Computed values

formula; system; method; remark; lowest resonant phonon-scattering frequency (sharp or broad, from the scattering phase shifts) [THz]
4H-silicon carbide; carbon-site fluorine, 4H phase, off-center F_C(h) in the +1 charge state; PBEsol (partly with r²SCAN force constants) + T-matrix; "not checked against measurements; the defect's scattering is probably a little low; a charged defect's resonance can depend on the cell's size; from a small supercell, whose images affect the defect strongly; rough, as an atom is too loosely held to be harmonic"; 3.4